First-principles data

With BEEF-vdW on rescaled rev-vdW-DF2 geometries, we obtain for a single fluorine solute atom on a substitutional site 1.4 Å below the (100) surface of molybdenum (fluorine relaxes away from the ideal site) (remark: the same calculation in rev-vdW-DF2 missed its lab check on pure metals; metastable, as a structure with a displaced host atom lies over 1 eV lower) a substitution energy (F taken from gaseous HF minus ½ H2, Mo returned to solid Mo) of 3.55 eV and a segregation energy (from the like site 4.6 Å deep, negative if this site is favored) of -0.64 eV.